Formula	Symmetry	Theory	Remark	Result
Ca₄AsBiO	I4mm	vdW-DF	-	directionally averaged hole effective mass (harmonic mean) 0.275 m_0
Na5H4Cl	Immm	PBEsol	doubtful	directionally averaged hole effective mass (harmonic mean) 1.712 m_0
ordered TaAs₀.₂₅P₀.₇₅	Cm	PBEsol	-	theoretical band-gap energy 0.00 eV
Cu₂ScAlCl₈	C2	GW (G0W0@HSE06)	-	theoretical band-gap energy 5.44 eV